| compound | system | theory | remark | reactive chemisorption energy, gas-phase reference (negative = exothermic) [eV] |
|---|---|---|---|---|
| CF adsorption on Si(100)-2×1 with a single Cl on each atom of every dimer | coverage 0.85 per nm², reacted: its C on 2 Si, inserted into a surface bond, and in the surface 1 Si-Si bond opened | r2SCAN+rVV10 | not checked against measurements; other products may be lower | -3.32 |